According to r2SCAN+U, MnF4 in I41md has a spin polarisation of a current along its best direction of 0.0 %, a largest altermagnetic splitting of 0.00 eV, a mean altermagnetic splitting of 0.000 eV and a lead of the best altermagnetic order over the best other of -6.5 meV per magnetic atom.
According to r2SCAN+U, LaFe3(BO3)4 in R32 has a spin polarisation of a current along its best direction of 0.0 %, a largest altermagnetic splitting of 0.00 eV and a mean altermagnetic splitting of 0.000 eV.
According to r2SCAN+rVV10, tetragonal CrTcI7 in P4_2/m has a spin polarisation of a current along its best direction of 0.0 %, a largest altermagnetic splitting of 0.00 eV, a mean altermagnetic splitting of 0.000 eV and a lead of the best altermagnetic order over the best other of -2.4 meV per magnetic atom.
According to r2SCAN, monoclinic KReCl6 in C2/c has a spin polarisation of a current along its best direction of 0.0 %, a largest altermagnetic splitting of 0.00 eV, a mean altermagnetic splitting of 0.000 eV and a lead of the best altermagnetic order over the best other of -3.0 meV per magnetic atom.
At the r2SCAN+U level, orthorhombic FeSnO3(OH) in Pmc2_1 shows a spin polarisation of a current along its best direction of 0.0 %, a largest altermagnetic splitting of 0.00 eV, a mean altermagnetic splitting of 0.000 eV and a lead of the best altermagnetic order over the best other of -10.5 meV per magnetic atom.
According to r2SCAN, monoclinic K2CoO2 in P2_1/c has a spin polarisation of a current along its best direction of 0.0 %, a largest altermagnetic splitting of 0.00 eV, a mean altermagnetic splitting of 0.000 eV and a lead of the best altermagnetic order over the best other of -129.5 meV per magnetic atom.
At the r2SCAN level, monoclinic CaFeO(AsO4) in C2/c shows a spin polarisation of a current along its best direction of 0.0 %, a largest altermagnetic splitting of 0.00 eV, a mean altermagnetic splitting of 0.000 eV and a lead of the best altermagnetic order over the best other of -5.8 meV per magnetic atom.
According to r2SCAN+U, CrO(OH) in Pmn21 has a spin polarisation of a current along its best direction of 0.0 %, a largest altermagnetic splitting of 0.00 eV, a mean altermagnetic splitting of 0.000 eV and a lead of the best altermagnetic order over the best other of -18.6 meV per magnetic atom.
According to r2SCAN+U, hexagonal CsNiCl3 in P6_3/mmc has a spin polarisation of a current along its best direction of 0.0 %, a largest altermagnetic splitting of 0.00 eV, a mean altermagnetic splitting of 0.000 eV and a lead of the best altermagnetic order over the best other of -0.3 meV per magnetic atom.
At the r2SCAN+U level, triclinic Sr2CoTcO6 in P-1 shows a spin polarisation of a current along its best direction of 0.0 %, a largest altermagnetic splitting of 0.00 eV and a mean altermagnetic splitting of 0.000 eV.
According to r2SCAN, AgMgPtO4 in Imma has a spin polarisation of a current along its best direction of 0.0 %, a largest altermagnetic splitting of 0.00 eV, a mean altermagnetic splitting of 0.000 eV and a lead of the best altermagnetic order over the best other of -47.3 meV per magnetic atom.
At the r2SCAN level, double perovskite La2NiRuO6 shows a spin polarisation of a current along its best direction of 0.0 %, a largest altermagnetic splitting of 0.00 eV, a mean altermagnetic splitting of 0.000 eV and a lead of the best altermagnetic order over the best other of -7.8 meV per magnetic atom.
According to r2SCAN+U, monoclinic CaMnO(AsO4) in C2/c has a spin polarisation of a current along its best direction of 0.0 %, a largest altermagnetic splitting of 0.00 eV, a mean altermagnetic splitting of 0.000 eV and a lead of the best altermagnetic order over the best other of -11.4 meV per magnetic atom.
At the r2SCAN level, NiAs-type VP in P6_3/mmc shows a spin polarisation of a current along its best direction of 0.0 %, a largest altermagnetic splitting of 0.00 eV, a mean altermagnetic splitting of 0.000 eV and a lead of the best altermagnetic order over the best other of -101.2 meV per magnetic atom.
At the r2SCAN+U level, ReO3-type FeF3 in Pm-3m shows a spin polarisation of a current along its best direction of 0.0 %, a largest altermagnetic splitting of 0.00 eV and a mean altermagnetic splitting of 0.000 eV.
At the r2SCAN level, CoS2 in Pnnm shows a spin polarisation of a current along its best direction of 0.0 %, a largest altermagnetic splitting of 0.00 eV, a mean altermagnetic splitting of 0.000 eV and a lead of the best altermagnetic order over the best other of -63.3 meV per magnetic atom.
According to r2SCAN, NiAs-type FeN has a spin polarisation of a current along its best direction of 0.0 %, a largest altermagnetic splitting of 1.11 eV, a mean altermagnetic splitting of 0.224 eV and a lead of the best altermagnetic order over the best other of 18.1 meV per magnetic atom.
According to r2SCAN+U, MnOF in C2/m has a spin polarisation of a current along its best direction of 0.0 %, a largest altermagnetic splitting of 0.00 eV and a mean altermagnetic splitting of 0.000 eV.
At the r2SCAN level, cubic LiMn2Ge in F-43m shows a spin polarisation of a current along its best direction of 0.0 %, a largest altermagnetic splitting of 0.00 eV and a mean altermagnetic splitting of 0.000 eV.
According to r2SCAN, PbCu2F6 in C2 has a spin polarisation of a current along its best direction of 0.0 %, a largest altermagnetic splitting of 0.00 eV, a mean altermagnetic splitting of 0.000 eV and a lead of the best altermagnetic order over the best other of -24.2 meV per magnetic atom.
According to r2SCAN+rVV10, tetragonal KCoTaCl7 in P4_2/mmc has a spin polarisation of a current along its best direction of 0.0 %, a largest altermagnetic splitting of 0.00 eV, a mean altermagnetic splitting of 0.000 eV and a lead of the best altermagnetic order over the best other of 0.0 meV per magnetic atom.
At the r2SCAN+rVV10 level, tetragonal RbAgScF6 in I-4m2 shows a spin polarisation of a current along its best direction of 0.0 %, a largest altermagnetic splitting of 0.00 eV and a mean altermagnetic splitting of 0.000 eV.
According to r2SCAN+U, monoclinic Mn2O(AsO4) in C2/c has a spin polarisation of a current along its best direction of 0.0 %, a largest altermagnetic splitting of 0.00 eV, a mean altermagnetic splitting of 0.000 eV and a lead of the best altermagnetic order over the best other of -9.5 meV per magnetic atom.
According to r2SCAN+U, 4H-BaMnO3 in P63/mmc has a spin polarisation of a current along its best direction of 0.0 %, a largest altermagnetic splitting of 0.00 eV, a mean altermagnetic splitting of 0.000 eV and a lead of the best altermagnetic order over the best other of -48.5 meV per magnetic atom.
At the r2SCAN+rVV10 level, triclinic Re(PO4)F in P-1 shows a spin polarisation of a current along its best direction of 0.0 %, a largest altermagnetic splitting of 0.00 eV, a mean altermagnetic splitting of 0.000 eV and a lead of the best altermagnetic order over the best other of -18.5 meV per magnetic atom.
At the r2SCAN level, trigonal BaMnO2 in P3_121 shows a spin polarisation of a current along its best direction of 0.0 %, a largest altermagnetic splitting of 0.00 eV and a mean altermagnetic splitting of 0.000 eV.
At the r2SCAN+rVV10 level, monoclinic AgRuF4 in P2_1/c shows a spin polarisation of a current along its best direction of 0.0 %, a largest altermagnetic splitting of 0.00 eV, a mean altermagnetic splitting of 0.000 eV and a lead of the best altermagnetic order over the best other of -9.6 meV per magnetic atom.
At the r2SCAN+rVV10 level, MnPS3 in C2/m shows a spin polarisation of a current along its best direction of 0.0 %, a largest altermagnetic splitting of 0.00 eV and a mean altermagnetic splitting of 0.000 eV.
At the r2SCAN+U level, tavorite-type Fe(SO4)F in C2/c shows a spin polarisation of a current along its best direction of 0.0 %, a largest altermagnetic splitting of 0.00 eV, a mean altermagnetic splitting of 0.000 eV and a lead of the best altermagnetic order over the best other of -2.0 meV per magnetic atom.
According to r2SCAN+U, orthorhombic CsCoVF6 in Imma has a spin polarisation of a current along its best direction of 0.0 %, a largest altermagnetic splitting of 0.00 eV, a mean altermagnetic splitting of 0.000 eV and a lead of the best altermagnetic order over the best other of -1.1 meV per magnetic atom.
At the r2SCAN level, Fe(OH)2 in P-3m1 shows a spin polarisation of a current along its best direction of 0.0 %, a largest altermagnetic splitting of 0.00 eV and a mean altermagnetic splitting of 0.000 eV.
At the r2SCAN+U level, orthorhombic BeCoO2 in Pna2_1 shows a spin polarisation of a current along its best direction of 0.0 %, a largest altermagnetic splitting of 0.00 eV, a mean altermagnetic splitting of 0.000 eV and a lead of the best altermagnetic order over the best other of -2.5 meV per magnetic atom.